DFT results

compound & case & functional & remark & result \\
\hline
SiH₃* on NiSi₂(111) (Si-terminated) with 7.8 Cl per nm² pre-adsorbed & simulation cell of 1.15 nm² in the surface plane & rev-vdW-DF2 & this method missed its lab check on clean surfaces; the surface itself rearranges; the layer rearranges into a higher form than its reference, and a lower one may exist & ΔE_form (ref. SiH₄(g) and H₂(g)) 0.73 eV; change in adsorbate binding energy from the clean surface (positive = weakened, negative = strengthened) 1.38 eV \\
oxygen vacancy near the GeO₂/Ge(001) interface & 0.4 Å into the amorphous GeO₂ from interface 1, site bonded to 2 Ge, E_F at the VBM of Ge, vs. O₂ molecules & DFT-HSE06 & one site in one model; not converged with the cell's size; not checked against measurements & formation energy of the defect with charge q = +2 3.89 eV \\
Zn replacing Hf near the interface of an amorphous HfO₂ layer on amorphous InGaZn₄O₇ & 1.0 Å from interface 2 into the amorphous HfO₂ layer, 7 O neighbours, Fermi level at the valence-band maximum of amorphous InGaZn₄O₇, elemental references hcp Zn and hcp Hf & DFT-r2SCAN & one site in one model; includes a wider rearrangement of the stack; not checked against measurements & formation energy of the defect with charge q = +1 9.07 eV \\
interstitial O near SiO₂ on polar GaN faces & 0.2 Å into the GaN from interface 1, the Ga face, (0001), of GaN against SiO2, bonded to 4 Ga at charge +2, bonded to 3 Ga at charge -2, Fermi level at the VBM of GaN, against O2 molecules & DFT-HSE06 & one site in one model; not checked against measurements & formation energy of the defect with charge q = 0 0.21 eV \\
O interstitial near the interface of SiO₂ on Si(001) at +1.5% biaxial strain & 0.5 Å into the Si from interface 1, bonded to 2 Si at charge 0, Fermi level at the VBM of Si, against O2 molecules & DFT-HSE06 & one site in one model; includes a wider rearrangement of the stack; the defect moves or rebonds away from this site; not checked against measurements & formation energy of the defect with charge q = 0 -4.40 eV \\
In on Al's site near the interface of amorphous Al2O3 on amorphous In3GaZn2O8 & 4.5 Å into the amorphous Al2O3 from interface 2, at a site bonded to 5 O, Fermi level at the VBM of amorphous In3GaZn2O8, against tetragonal In and fcc Al & HISS & one site in one model; a hybrid's energy for a metal is a doubtful reference; not checked against measurements & formation energy of the defect with charge q = 0 4.22 eV \\
SiH₃ on Ru/Si-terminated RuSi(110) (CsCl type) with 8.2 Si/nm² precoverage & simulation cell of 0.97 nm² in the surface plane & RPBE//rev-vdW-DF2 & the same calculation in rev-vdW-DF2 missed its lab check on clean surfaces; a pose with a barely broken bond is lower; an adsorbed state may be short-lived & ΔE_form (ref. SiH₄(g) and H₂(g)) -0.40 eV; change in adsorbate binding energy from the clean surface (positive = weakened, negative = strengthened) 0.42 eV \\
Hf(MeCp)2(NH2) adsorbed on Hf/N-terminated HfN(100) & - & rev-vdW-DF2 & this method missed its lab check & ΔE_form (ref. Hf(s), CH₄(g), NH₃(g), H₂(g)) 8.36 eV \\
atomic H adsorbed on Ni/Si-terminated NiSi(111) precovered with 1.7 CH2CHCH2 per nm² & 1.16 nm² cell & rev-vdW-DF2 & this method missed its lab check on clean surfaces & ΔE_form, H₂(g) reference -0.60 eV; change in adsorbate binding energy from the clean surface (positive = weakened, negative = strengthened) 0.01 eV \\
oxygen vacancy (V_O) close to the interface between amorphous La₂O₃ and amorphous HfO₂ & 5.7 Å into a-La₂O₃ from interface 1, 4 La neighbors (E_F = E_VBM of a-La₂O₃, μ set by O₂ molecules) & DFT-HSE06 & one site in one model; includes a wider rearrangement of the stack; not converged with the cell's size; not checked against measurements & formation energy of the defect with charge q = -2 14.71 eV \\
an interstitial O2 molecule in amorphous Ga-Zn oxide (Ga:Zn = 5:1) & at a site beside a void where it rests at charge 0 as a triplet O2 molecule, with O bonded to no metal, and O bonded to no metal, Fermi level at the conduction band minimum, against O2 gas & DFT-HSE06 & a learned potential made the glass; not checked against measurements, and a related check on crystals missed; without dispersion; one site in one model & formation energy at charge 0 0.99 eV; formation energy at charge -1 -0.54 eV; formation energy at charge -2 -1.40 eV \\
adsorbed CH₃CH(CH₃)NC(CH₃)N on NiAl(110) (mixed Al/Ni termination, Al precoverage 12.8 nm⁻²) & simulation cell of 0.94 nm² in the surface plane & rev-vdW-DF2 & this method missed its lab check on clean surfaces; the surface itself rearranges & E_form (ref. CH₄(g), NH₃(g), H₂(g)) 2.63 eV; change in adsorbate binding energy from the clean surface (positive = weakened, negative = strengthened) -0.84 eV \\
O vacancy near the SiO₂/Si₀.₇₅Ge₀.₂₅(001) interface, Si₀.₇₅Ge₀.₂₅ coherently strained to Si & 0.4 Å deep in amorphous SiO₂ from interface 1, site coordinated to 2 Si, E_F = 0 measured from the Si₀.₇₅Ge₀.₂₅ VBM, molecular O₂ reference & DFT-HSE06 & one site in one model; not checked against measurements & formation energy of the defect with charge q = +2 7.62 eV; formation energy of the defect with charge q = +1 7.59 eV; formation energy of the defect with charge q = 0 4.83 eV \\
V_Ga near the Al₂O₃/In₀.₅Ga₀.₅As(001) interface with As termination & 2.4 Å into the In0.5Ga0.5As from interface 1, the upper As-terminated (001) face of In0.5Ga0.5As against Al2O3, at a site bonded to 4 As, Fermi level at the VBM of In0.5Ga0.5As, against α-Ga & DFT-r2SCAN & one site in one model; includes a wider rearrangement of the stack; not converged with the cell's size; not checked against measurements & formation energy of the defect with charge q = -1 1.74 eV; formation energy of the defect with charge q = -3 2.79 eV \\
CCHCHCHC adsorbed on Ir(100) & - & RPBE//rev-vdW-DF2 & the same calculation in rev-vdW-DF2 missed its lab check & ΔE_form (ref. CH₄(g) and H₂(g)) 6.08 eV \\
atomic H adsorbed on Al/Sc-terminated Al3Sc(111) precovered with 2.5 (MeCp) per nm² & simulation cell of 2.03 nm² in the surface plane & r2SCAN+rVV10//rev-vdW-DF2 & the same calculation in rev-vdW-DF2 missed its lab check on clean surfaces; the surface itself rearranges; may include a further rebuilding of the surface & ΔE_form, H₂(g) reference -0.40 eV \\
CHOH adsorbed on Ru(10-15) precovered with 1.8 acac per nm² & 1.69 nm² cell, acac: acetylacetonate & RPBE//rev-vdW-DF2 & the same calculation in rev-vdW-DF2 missed its lab check on clean surfaces & E_form (ref. CH₄(g), H₂O(g), H₂(g)) 1.56 eV \\
Ge vacancy near the SiO₂/relaxed Si₀.₂₅Ge₀.₇₅(001) interface & d = 3.3 Å into Si₀.₂₅Ge₀.₇₅, interface 2, 3 Ge + 1 Si neighbours bonded to the site, E_F at VBM of Si₀.₂₅Ge₀.₇₅, Ge reference & HISS & one site in one model; the defect moves or rebonds away from this site; its rebonding leaves an atom further out short of a bond; not converged with the cell's size; not checked against measurements & formation energy of the defect with charge q = -4 7.37 eV \\
AlH(CH₃)/RuAl(100) (Al termination, CH₃ precoverage 6.5 nm⁻²) & simulation cell of 1.07 nm² in the surface plane & optB88-vdW//rev-vdW-DF2 & the same calculation in rev-vdW-DF2 missed its lab check on clean surfaces & formation energy relative to Al(s) and CH₄(g) 0.38 eV; change in adsorbate binding energy from the clean surface (positive = weakened, negative = strengthened) 0.33 eV \\
Al(N(CH3)3) adsorbed on Al-terminated D023-ZrAl3(110) & - & rev-vdW-DF2 & this method missed its lab check & ΔE_form (ref. Al(s), CH₄(g), NH₃(g), H₂(g)) 1.83 eV \\
SiH2Cl adsorbed on Si-terminated TaSi2(10-12) precovered with 7.9 Br per nm² & 1.53 nm² cell & r2SCAN+rVV10//rev-vdW-DF2 & the same calculation in rev-vdW-DF2 missed its lab check on clean surfaces; the surface itself rearranges; the layer rearranges into a higher form than its reference, and a lower one may exist; an adsorbed state may be short-lived; the layer has a lower arrangement that the search missed; may include a further rebuilding of the surface & E_form (ref. SiH₄(g), HCl(g), H₂(g)) -0.63 eV; change in adsorbate binding energy from the clean surface (positive = weakened, negative = strengthened) 1.23 eV \\
interstitial hydrogen near the interface between amorphous SiO₂ and monolayer MoS₂ & 0.4 Å into the monolayer MoS2 from interface 1, bonded to 1 O at charge +1, bonded to 1 H at charge -1, Fermi level at the VBM of monolayer MoS2, against H2 molecules & r2SCAN+rVV10 & one site in one model; the defect moves or rebonds away from this site; its depth differs with its charge; not checked against measurements & formation energy of the defect with charge q = -1 2.63 eV \\
interstitial H near the interface of amorphous HfO2 on amorphous SiO2 & 4.0 Å into the amorphous HfO2 from interface 1, bonded to 1 O at charge +2, bonded to 3 Hf at charge -1, Fermi level at the VBM of amorphous HfO2, against H2 molecules & DFT-r2SCAN & one site in one model; the H stays a proton, with its electrons on the stack's own atoms; not checked against measurements & formation energy of the defect with charge q = 0 2.46 eV \\
adsorbed CH₃CHCHC on Co/Si-terminated CoSi₂(110) & - & r2SCAN+rVV10//rev-vdW-DF2 & the same calculation in rev-vdW-DF2 missed its lab check & ΔE_form (ref. CH₄(g) and H₂(g)) 4.10 eV \\